Simulation summary

Q: What does SevenNet-l3i5 (machine-learned potential) give for In$_3$Ga$_2$As$_5$ (C2, no. 5)?
A: The volume is 27.2 Å³ per atom.

Q: What does PBEsol give for Y$_2$Mn$_3$CoSi$_4$ (P$\bar{4}$m2, no. 115)?
A: The net moment is 0.50 μB per atom.

Q: What does PBEsol+DMFT give for Sc$_3$RuGa$_2$Zn$_3$ (P$\bar{6}$2m, no. 189)?
A: The largest lasting moment of a d shell in the paramagnet is 0.111 μB, the largest instantaneous moment of a d shell is 1.394 μB and the mass enhancement of the quasiparticles is 1.031.

Q: What does MACE-MPA-0 (machine-learned potential) give for Hf$_3$RhCo$_2$Al$_3$ (P$\bar{6}$2m, no. 189)?
A: The volume is 16.0 Å³ per atom.

Task: estimate the r2SCAN result for Pb$_2$Y$_2$ZnW$_2$O$_{12}$ (R$\bar{3}$, no. 148).
Answer: calculated smallest direct gap 2.885 eV

Q: What does rev-vdW-DF2 give for SnSi$_2$C$_3$ (P3m1, no. 156)?
A: The density of states within about 0.2 eV of the Fermi level is 0.266 states/eV per atom.

Q: What does MACE-MPA-0 (machine-learned potential) give for Li$_2$ZnBr$_2$I$_2$ (P1, no. 1) (under uniaxial strain of +2% in the [010] direction)?
A: The volume is 33.1 Å³ per atom.

Task: estimate the PBEsol result for Fe$_4$CoNi$_{15}$ (P4/mmm, no. 123).
Answer: density of states within about 0.4 eV of the Fermi level 0.991 states/eV per atom, spin polarisation near the Fermi level -64.05 % and largest spin moment on one atom 2.870 μB

Task: estimate the HSEsol result for Ta3TiC2Si2 (P3m1) (remark: without LO-TO splitting).
Answer: top optical phonon 685 cm⁻¹

Task: estimate the PBEsol result for MnCoPd2Ni2 (P2/m).
Answer: volume 12.3 Å³ per atom

Q: What does GFN1-xTB (tight binding) give for SnGe$_8$C$_7$ (P3m1, no. 156)?
A: The volume is 14.8 Å³ per atom.

Task: estimate the SevenNet-0 (machine-learned potential) result for BaSrCuO2F2 (Cmcm).
Answer: bulk modulus 82 GPa

Q: What does PET-OMat-S (machine-learned potential) give for Hf$_2$OCl$_5$ (I4/mmm, no. 139) ((001) in-plane biaxial strain of +2%)?
A: The energy relative to the unstrained cell is 9.081 meV/atom and the mean in-plane stress, positive in tension is 2.468 GPa.

Task: estimate the rev-vdW-DF2 result for BiSb$_3$S$_3$Te$_3$ (Pm, no. 6).
Answer: volume 29.5 Å³ per atom

Task: estimate the MACE-MPA-0 (machine-learned potential) result for Gd6GeTe3Se2 (C2/m) (remark: not the ground state).
Answer: shear modulus (Hill average) 33.61 GPa, Young's modulus (Hill average) 84.54 GPa, Poisson's ratio (Hill average) 0.258, longitudinal speed of sound in a polycrystal 3.656 km/s, transverse speed of sound in a polycrystal 2.090 km/s and elastic Debye temperature 227.7 K

Q: What does PBEsol give for LaFeSi (P4/nmm, no. 129) ((100) in-plane biaxial strain of -1.5%)?
A: The density of states within about 0.2 eV of the Fermi level is 0.894 states/eV per atom, the energy relative to the unstrained cell is 3.663 meV/atom and the mean in-plane stress, positive in tension is -2.105 GPa.

Q: What does PBEsol give for Cs$_2$CaMg$_2$Te$_4$ (C2/m, no. 12)?
A: The energy of formation is -1.16 eV per atom.

Q: What does PBEsol give for Cd$_2$GeSiP$_4$ (I$\bar{4}$, no. 82)?
A: The energy of formation is -0.15 eV per atom.

Q: What does PBEsol give for Na$_3$BrI$_2$ (Imm2, no. 44)?
A: The bulk modulus is 12 GPa.

Q: What does mTASK give for UBi$_2$O$_6$ (P$\bar{3}$m1, no. 164)?
A: The mean electron mass is 3.26 electron masses.

Task: estimate the DD-RSH-CAM result for tungsten(VI) chloride (R$\bar{3}$, no. 148) (P = 1.5 GPa).
Answer: calculated band gap 3.21 eV

Task: estimate the LDA result for aluminium niobate (Cmcm, no. 63) (remark: doubtful: it includes the strain energy of another functional's geometry).
Answer: energy of formation -3.08 eV per atom

Task: estimate the PET-OMat-S (machine-learned potential) result for Ru$_2$Ni$_2$Ge$_3$Si (Pm, no. 6).
Answer: shear modulus (Hill average) 62.09 GPa, Young's modulus (Hill average) 164.0 GPa, Poisson's ratio (Hill average) 0.321, longitudinal speed of sound in a polycrystal 5.320 km/s, transverse speed of sound in a polycrystal 2.732 km/s and elastic Debye temperature 377.0 K

Task: estimate the rVV10 result for Mg$_3$LaZr$_2$ (P4/mmm, no. 123).
Answer: volume 24.6 Å³ per atom

Task: estimate the RPA@r2SCAN result for HgSbAs (P3m1, no. 156) (remark: doubtful: it includes the strain energy of another functional's geometry).
Answer: energy of formation 0.09 eV per atom

Q: What does r2SCAN give for KYIn$_2$I$_6$ (R3, no. 146)?
A: The hole mass (harmonic mean over directions) is 0.988 m_e.

Q: What does LDA give for vanadium disilicide (Fm$\bar{3}$m, no. 225) (remark: doubtful)?
A: The energy relative to the P6422 structure is 758.2 meV/atom.

Q: What does rev-vdW-DF2 give for AsFI2 (Cm, #8) (remark: without LO-TO splitting)?
A: The top optical phonon is 498 cm⁻¹.

Task: estimate the HSE06 result for Cd$_2$Zn$_3$S$_2$Se$_3$ (Imm2, no. 44).
Answer: calculated band gap 1.97 eV

Task: estimate the r2SCAN result for Sr$_2$RuAlO$_6$ (Fm$\bar{3}$m, no. 225) (remark: not the ground state).
Answer: volume 11.4 Å³ per atom

Task: estimate the PBEsol result for HfNi$_7$ (P$\bar{6}$m2, no. 187).
Answer: volume 11.4 Å³ per atom

Q: What does HSE06 give for CsRbAg$_6$Te$_4$ (C2/m, no. 12) (under uniaxial strain of -0.8% in the [001] direction)?
A: The calculated smallest direct gap is 2.935 eV, the hole mass (harmonic mean over directions) is 0.636 m_e, the energy relative to the unstrained cell is 0.096 meV/atom and the uniaxial stress, positive in tension is -0.091 GPa.